When a Zn atom (in C2H5Zn; bonded to C, and to Ge of the surface) of reacted ZnEt2 (split into C2H5Zn (on Ge) and C2H5 (on Si)) on clean, dimerized Si0.5Ge0.5(100) with p(2x2) dimer buckling (at a coverage of 0.82/nm²) is calculated with r2SCAN+rVV10 (remark: one random arrangement of the alloy; other products may be lower), the bond length Zn-C is 1.94 Å, the bond length Zn-Ge (to the surface) is 2.36 Å and the height above the adsorbate-free surface's top heavy atom is 1.5 Å.